Calculated properties

formula	system	theory	remark	energy change from the stoichiometric interface (relative to H2 at 0 K, uncorrected) [eV per H added]
a shorted capacitor of polar (Pca21) HfO2 (001) between Mo(110) electrodes	8 cation planes thick, bcc Mo strained to fit the film, abrupt single-domain model, polarization counted from cubic fluorite, with 1/2 H added for each outermost cation at its top interface, polarized toward the top interface	RPBE on r2SCAN+rVV10 geometries	not checked against measurements; includes any change in the interface's reconstruction	-0.40
parallel-plate capacitor of wurtzite-type AlN(0001) with both Pt(111) plates grounded	8 cation planes thick, fcc Pt strained to fit the film, abrupt single-domain model, with 1/3 H added for each outermost cation at its top interface, polarized toward the top interface	RPBE on r2SCAN+rVV10 geometries	not checked against measurements; an electrode reconstructed; an electrode reconstructed in the reference capacitor; includes any change in the interface's reconstruction	0.47